Computed values

formula; space group; system; functional; result; observed
ordered Ge0.125Si0.875; Pm; +3% shear strain between [010] and [100]; PET-OMat-S (machine-learned potential); lowest optical-branch frequency at the BZ center (negative for an imaginary mode) 86.06 cm⁻¹; -
Mg2Zn3S4Se; R3m; +4.5% biaxial strain in the (0001) plane; PBEsol; V/N 22.3 Å³/atom; -
FeCoPt; I4mm; -; PBE; net magnetic moment μ 1.64 μB per atom; -
AlAs (aluminum arsenide); F-43m; on the lattice of AlP; TASK; calculated smallest valence-to-conduction band gap at the same k-point 4.757 eV; unstrained AlAs (F-43m): smallest direct gap 3.02 eV